DFT results

clean (101)-oriented anatase-type TiO2 surface, C atom (in C5HF6O2; bonded to O and 2 C; one of 2 alike) of reacted hexafluoroacetylacetone (enol) (split into C5HF6O2 (on Ti) and H (on O)), coverage 0.86 per nm²
functional: HSE06 ΔSCF on r²SCAN+rVV10 geometries
remark: not checked against measurements; other products may be lower; less sure, as electrons probably drifted into a level that the hole pulls down
C 1s binding energy shift relative to C bonded to O and 2 C in gas-phase Hhfac (heavy-atom neighbors at 1.31, 1.36 and 1.52 Å): -1.32 eV